DFT results

| Formula | System | Theory | Q_Bader(Te), q = +2 [e] | Q_Bader(Te), q = +1 [e] | Q_Bader(Te), q = 0 [e] |
|---|---|---|---|---|---|
| Ge | substitutional tellurium dopant (Te_Ge) | r²SCAN | -0.25 | -0.21 | -0.20 |